DFT results

r²SCAN predicts that tetragonal ZnInGaSnN4 [#113] has a bulk modulus of 158 GPa.
r2SCAN+rVV10 predicts that tetragonal ordered Hg0.5Cd0.5Te [#84] has a bulk modulus of 12 GPa.
r²SCAN predicts that monoclinic Y7V8O24 [#8] has a bulk modulus of 193 GPa.
r2SCAN+rVV10 predicts that CaY7Si8Te24 [P312] has a bulk modulus of 24 GPa.
r²SCAN gives tetragonal Ba2LaCu2TaO9 [#123] a bulk modulus of 161 GPa.
r2SCAN+rVV10 predicts that triclinic Bi4Ta3IO16 [#1] has a bulk modulus of 86 GPa.
r2SCAN+rVV10 gives tetragonal CaMg4Se5 [#87] a bulk modulus of 64 GPa.
r²SCAN gives NaCdInI2Br2 [Pnma] a bulk modulus of 17 GPa.
r²SCAN gives tetragonal ScCoPt5Sn [#123] a bulk modulus of 205 GPa.
r2SCAN+U gives monoclinic NiCr2O7 [#4] a bulk modulus of 33 GPa.
r²SCAN gives Eu2Co17 [R-3m] a bulk modulus of 141 GPa.
r²SCAN gives Hf12Co15Al32 [P4/mmm] a bulk modulus of 143 GPa.
r²SCAN gives monoclinic ordered ZnSn0.5Si0.5N2 [#7] a bulk modulus of 178 GPa.
r²SCAN gives CsPd6Te2 [P4/mmm] a bulk modulus of 47 GPa.
r2SCAN+rVV10 gives Hg3CdIn3Ga3Sn4P14 [C2] a bulk modulus of 73 GPa.
r²SCAN gives Co4Sn7Ge [Amm2] a bulk modulus of 105 GPa.